Calculated properties

Task: estimate the DFT-PBE result for Zr3GeO8 (I-42m) (-1.6% biaxial strain in the (001) plane).
Answer: energy relative to the unstrained cell 9.108 meV/atom and mean in-plane stress, positive in tension -7.944 GPa

Q: What does SevenNet-0 (machine-learned potential) give for HfSnSi2O8 (I-4)?
A: The elastic constant C44 is 68.19 GPa.

Q: What does HSE06@PBE give for a 2D slab of lead monoxide (PbO) (strained +0.5% along both in-plane axes)?
A: The calculated band gap is 3.63 eV.

Task: estimate the DFT-r2SCAN result for a 2D slab of MgP₂SnS₆ (strained -1.6% along both in-plane axes).
Answer: hole mass (harmonic mean over directions) 0.846 m_e, energy relative to the unstrained cell 4.567 meV/atom and mean in-plane stress, positive in tension -1.281 N/m

Q: What does DFT-r2SCAN give for AlIn₃PSb₃ (R3m) (remark: without LO-TO splitting)?
A: The highest zone-center phonon is 349 cm-1.

Task: estimate the SevenNet-l3i5 (machine-learned potential) result for KLiBi2O6 (R32).
Answer: lowest optical phonon at the zone centre (negative if imaginary) -176.0 cm⁻¹

Q: What does SevenNet-l3i5 (machine-learned potential) give for WSiC₂ (P3m1) (biaxially strained by -1.2% in the (0001) plane)?
A: The energy relative to the unstrained cell is 5.002 meV/atom and the mean in-plane stress, positive in tension is -5.759 GPa.

Task: estimate the LAK result for Zr₃Al₃C₅ (P6₃/mmc) (at 6 GPa).
Answer: density of states within about 0.4 eV of the Fermi level 0.081 states/eV per atom

Q: What does PET-OMat-S (machine-learned potential) give for Sn3Si5 (P-43m)?
A: The lowest optical phonon at the zone centre (negative if imaginary) is 68.37 cm⁻¹.

Q: What does DFT-PBEsol give for PbGe2C3 (P3m1) (on the lattice of PbSi2C3)?
A: The lowest optical phonon at the zone centre (negative if imaginary) is 73.22 cm⁻¹.

Task: estimate the DFT-HSE06 result for lonsdaleite germanium (biaxially strained by +3.6% in the (101̄0) plane) (remark: doubtful: it includes the strain energy of another functional's geometry).
Answer: energy relative to the unstrained cell 30.62 meV/atom

Q: What does AM05 give for SnS2O6 (Pa-3) (on the lattice of SnSe2O6)?
A: The calculated band gap is 1.48 eV.